Simulation summary

MgY3Ca3S8 [R-3m] / r²SCAN / σ_abs/V for a small spherical nanoparticle in water at λ = 400–700 nm: 1.0 μm²/μm³ / σ_abs/V for a small spherical nanoparticle in water at λ = 700–1350 nm: 6.7 μm²/μm³
VFr2Cl5F [I4mm] / r2SCAN+U+rVV10 / cell volume per atom: 30 A^3/atom